Calculated properties

- BuOH adsorbed on bare Cu(111), intact molecule, surface coverage 1.14 nm^-2: rev-vdW-DF2 shortest bond from adsorbate O to surface Cu 2.23 Å